DFT results

| Formula | Symmetry | System | Theory | Remark | Result |
|---|---|---|---|---|---|
| SiC | P63mc | N_i at the 90° Si-core Shockley partial in the basal plane, 4H polytype, Burgers vector 1/3⟨1-100⟩, line along ⟨11-20⟩, glide plane (0001), core structure: glide set, with the single-period reconstruction, one defect per 12.3 Å of line | r²SCAN | this method missed its lab check in Si | binding energy to the dislocation in charge state 0 (positive = attractive) 3.67 eV; binding energy to the dislocation in charge state +1 (positive = attractive) 4.12 eV; binding energy to the dislocation in charge state -1 (positive = attractive) 3.79 eV |
| GaAs | F-43m | S_As at the As core of the vacancy-type Frank partial dislocation, 1/3⟨111⟩ partial dislocation, line along ⟨110⟩, fault in the (111) plane, core configuration of lowest energy found, periodic images of the defect 16.0 Å apart along the line | r²SCAN | this method missed its lab check in Si; the clean core has a lower form, which was corrected for; includes the potential of a charged line, which depends on the cell | binding energy to the dislocation in charge state +1 (positive = attractive) 0.84 eV |
| AlN | P63mc | Fe_Al at the perfect basal screw dislocation, Burgers vector 1/3⟨11-20⟩, line along ⟨11-20⟩, core structure: shuffle set, in the middle of a six-membered ring, one defect per 12.4 Å of line | r²SCAN | this method missed its lab check in Si | defect–dislocation binding energy at midgap E_F, q = -1 at the core and q = 0 in the bulk, positive for attraction 0.68 eV; binding energy to the dislocation in charge state +1 (positive = attractive) 1.06 eV; binding energy to the dislocation in charge state 0 (positive = attractive) 0.59 eV; binding energy to the dislocation in charge state -1 (positive = attractive) 1.32 eV; binding energy to the dislocation in charge state -2 (positive = attractive) 1.91 eV |
| Si | Fd-3m | interstitial vanadium atom at a pure-edge Lomer dislocation, Burgers vector 1/2⟨110⟩, line along ⟨110⟩, glide plane (001), core structure: 5/7 ring, one defect per 15.4 Å of line | r²SCAN | this method missed its lab check; may be much too strong, as the cell's other dislocations add to the shear; the clean core has a lower form, which was corrected for; the crystal between the cell's cores is strongly sheared | defect–dislocation binding energy at E_F = E_V + 0.21 eV, positive for attraction 0.35 eV; defect–dislocation binding energy at E_F = E_V + 0.54 eV, positive for attraction 0.56 eV |
| InP | F-43m | Fe on In's site at the P core of the 90° Shockley partial, Burgers vector 1/6⟨112⟩, line along ⟨110⟩, glide plane (111), core structure: glide set, with the double-period reconstruction, one defect per 16.7 Å of line | r²SCAN | this method missed its lab check in Si; includes the potential of a charged line, which depends on the cell | defect–dislocation binding energy at E_F = E_V + 0.49 eV, positive for attraction 0.30 eV; defect–dislocation binding energy at E_F = E_V + 1.03 eV, positive for attraction 0.52 eV |
| Al | Fm-3m | Al-site W impurity at the 60° dislocation (b = 1/2⟨110⟩), b = 1/2⟨110⟩, line direction ⟨110⟩, slip plane (111), defect spacing of 8.5 Å along the line | RPBE on PBEsol geometries | the same calculation in r2SCAN missed its lab check; only the best place tried, as it's hardly bound or is repelled | defect–dislocation binding energy, positive for attraction 0.00 eV |
| BP | F-43m | Ga on P's site at the P core of the 30° Shockley partial, Burgers vector 1/6⟨112⟩, line along ⟨110⟩, glide plane (111), core structure: glide set, with its core atoms paired along the line, one defect per 12.8 Å of line | dielectric-dependent r2SCAN hybrid on r2SCAN geometries | the same calculation in r2SCAN missed its lab check in Si; includes the potential of a charged line, which depends on the cell | defect–dislocation binding energy at midgap E_F, q = -2 at the core and q = -1 in the bulk, positive for attraction 1.64 eV |
| GaN | P63mc | Sc on Ga's site at the threading edge (a-type) dislocation, Burgers vector 1/3⟨11-20⟩, line along [0001], glide plane (1-100), core structure: 5/7 ring, one defect per 10.4 Å of line | HSE06 on r2SCAN geometries | the same calculation in r2SCAN missed its lab check in Si | defect–dislocation binding energy at E_F = E_V + 1.6 eV, positive for attraction 0.99 eV; defect–dislocation binding energy at E_F = E_V + 2.8 eV, positive for attraction 1.26 eV |